Calculated properties

SiH₂Cl₂* dissociation into SiHCl₂* and H* on Si-terminated Mo₃Si(110) with 8.9 preadsorbed Cl atoms per nm², simulation cell of 1.35 nm² in the surface plane by RPBE//rev-vdW-DF2 (remark: the barrier may be too low, as DFT didn't follow the whole path; it binds differently on the clean surface) -> energy of the transition state less that on the clean surface, both relative to the gas 3.77 eV
loss of one F atom from adsorbed CF₃C(O)O to the Ir(111) surface, leaving CF₂C(O)O* and F*, at a fluorine precoverage of 7.8 atoms per nm², simulation cell of 1.03 nm² in the surface plane by harmonic transition-state theory on optB88-vdW//rev-vdW-DF2 (remark: the same calculation in rev-vdW-DF2 missed its lab check on clean surfaces' barriers) -> log10 of the forward rate constant in s⁻¹ (200 °C) -0.7, log10 of the forward rate constant in s⁻¹ (300 °C) 1.6, log10 of the forward rate constant in s⁻¹ (400 °C) 3.3, log10 of the backward rate constant in s⁻¹ (300 °C, per site at unit coverages) 9.6
Ta (Im-3m), Ir on Ta's site at the 1/2⟨111⟩ 71° mixed dislocation, Burgers vector 1/2⟨111⟩, line along ⟨111⟩, glide plane (110), one defect per 8.5 Å of line by DFT (PBEsol) -> distance from Ir to its nearest atom (at the core) 2.54 Å, Löwdin charge of Ir (at the core) 0.34 e, distance of its best site from the core's centre 1.4 Å, excess Voronoi volume of its best site in the clean core -4.4 %
amorphous In-Ga oxide (In:Ga = 2:1), O atom (bonded to 3 In and 1 Ga; 3.95 Å from the defect) at an O vacancy holding two H (charge 0; as two H on metals; the missing O was bonded to 4 In; nearest metals In at 2.2 Å, In at 2.2 Å, In at 2.3 Å, In at 2.4 Å and Ga at 3.7 Å) by HSE06 on r²SCAN geometries (remark: such values missed their lab check; a learned potential made the glass) -> quadrupole coupling C_Q of ¹⁷O -2.23 MHz
non-crystalline In-Ga oxide of metal composition In:Ga = 1:2, O atom (bonded to 1 In and 2 Ga; 2.49 Å from the defect) at interstitial H (charge -1; as H on metal; nearest metals In at 1.8 Å, Ga at 1.9 Å, Ga at 2.6 Å, In at 2.7 Å and Ga at 3.2 Å) by HSE06 on r²SCAN geometries (remark: such values missed their lab check; a learned potential made the glass; usually not the lowest form at this charge) -> quadrupole coupling C_Q of ¹⁷O 4.39 MHz
non-crystalline Hf₂Si₂O₅N₂, reaction Si-N + H2 → Si-H + H-N of one molecule with one Si-N bond, for one typical Si–N bond of length 1.69 Å, Si bound to 2 O and 2 N, departing N bound to 3 Si, Si–N–Si angles of 120° and 151° to this bond by r²SCAN on r²SCAN+rVV10 geometries (remark: barely checked against measurements; a learned potential made the glass; other bonds change too; probably about 0.2 eV too low, to judge by coupled cluster on molecules; the search is unsure in glasses with a metal; the attacked bond doesn't fully break) -> transition-state energy (relative to the free gas and the empty glass) 2.77 eV, activation barrier (from the molecule's lowest state beside the bond) 2.94 eV
HfO₂ (Pca2₁), nearest-neighbor Si_Hf–V_O pair, charge -3, spin 1/2, on the O site with 3 Hf at a mean 2.10 Å, about C1 symmetry, nucleus: O with 4 Hf at 2.14 to 2.23 Å, 3.47 Å from the atom with the most spin by r²SCAN on HSE06 geometries (remark: the electron may be partly the host's own) -> quadrupole coupling eQVzz/h of ¹⁷O 1.26 MHz, net spin on the atom (in its Voronoi cell) 0.061 electrons
aqueous equilibrium [Sr(C2H5O7P2)(H2O)7]⁻ ⇌ [Sr(C2H4O7P2)(H2O)5]²⁻ + 2 H2O + H⁺, ligand, in any protonation state: 1-hydroxyethane-1,1-diphosphonate by ωB97M-V/SMD//B3LYP-D4 with no outer waters and a literature proton hydration energy (remark: this method missed its lab check; the method's mean absolute error on like measurements is 4.1 log units) -> pKa at 25 °C 9.4, standard Gibbs energy of reaction at 25 °C 53.6 kJ/mol
aqueous-phase scission of the tungsten–oxygen bond in WO₂(OH)-OWO₂OH (a molecular model for WO₃) by the F⁻ ion, microsolvated with 1 extra explicit H₂O, c(etchant) = 1 mol L⁻¹, new group adds to the metal first by ωB97M-V/SMD//B3LYP-D4 (remark: this method missed its lab check; the change with temperature is unreliable; rough, as its top isn't a saddle; the metal has fewer neighbors than in many solids, so may react far more easily than its film; the metal may hold too few waters; with so few waters the barrier may be far off; ωB97M-V's barriers on metals are below measured ones; forms with a further bridge, which can be much lower, were left out) -> Gibbs energy barrier at 80 °C (largest rise from the reactants or any minimum reached first) 40.6 kJ/mol, log10 of the Eyring rate per bond in s⁻¹ (80 °C, 1 mol/L of etchant) 6.9
α-cristobalite SiO2(101) with 4.9 single silanols per nm², band of the Hf-S stretch of SH bonded to Hf (mixed with the torsion of SH bonded to Hf; one mode per cell) at the reacting site after the step O-HfI3* + H2S → O-HfI2(SH)* + HI (earlier: HfI4 binds at O-H and loses I as HI), 1.6 nm² cell by rev-vdW-DF2 (remark: not checked against measurements; the product may have lower forms; less sure, as it couples to atoms that were held) -> infrared intensity (per cell, field normal to the surface) 0.2 km/mol
the reactant complex of the gas-phase protolysis RuOF4 + H2O2 → RuO(OOH)F3 + HF, singlet by r²SCAN-D4//ωB97X-D3(BJ) (ωB97X-V for some structures) (remark: not checked against measurements) -> enthalpy at 298 K relative to the separated reactants -54.9 kJ/mol
β-Si₃N₄, Rhᵢ center, charge +1, spin 1, about S6 symmetry, nucleus: Si with 4 N at 1.71 to 1.76 Å, 2.81 Å from the atom with the most spin, mean of 6 alike by PBEsol on HSE06 geometries -> net spin on the atom (in its Voronoi cell) -0.002 electrons
clean (111) surface of aluminum, surface Al atom (bonded to 9 Al, and to Al of the adsorbate; level with the adsorbate-free surface's top heavy atom; one of 3 alike) beside the adsorbed product of the step AlMe2* → AlMe* + Me* (earlier: AlMe3 monomer dissociates at its bond to Me), at a coverage of 0.91/nm² by r²SCAN+rVV10 (remark: the product may have lower forms) -> shortest bond length Al-Al 2.76 Å, longest bond length Al-Al 2.99 Å, bond length Al-Al (to the adsorbate) 2.61 Å
N on O's site with added H near the interface of amorphous Al2O3 on β-Ga2O3(-201), site 3.3 Å deep in the β-Ga₂O₃ layer from interface 1 by HSE06 hybrid DFT (remark: one site in one model; a metastable level; the passivant doesn't stay bonded at the defect; its depth differs with its charge; this method missed its lab check) -> transition level above valence band of β-Ga2O3 (+4/+3) 1.10 eV
diffusion of Cu along the (10-11)[1-210] symmetric tilt GB in hcp Ru by DFT (PBEsol) (remark: the same calculation in r2SCAN missed its lab check) -> segregation energy from its most stable site in bulk Ru (negative if bound) -0.56 eV
fluorinated β-Ga₂O₃(010) with 11.6 F/nm², ligand transfer F* + AlCl(CH3)2 → Cl* + AlF(CH3)2, which hands Cl to a top Ga atom (originally bonded to 3 F and 2 O), lateral cell area of 1.37 nm² by HSE06-D3(BJ)//r²SCAN+rVV10 (remark: not checked against measurements; the ligand ends on another atom; the surface is metastable, as it has a lower form) -> reaction energy (from the separated reactants to the separated products) -0.59 eV, desorption energy of the gaseous product 1.57 eV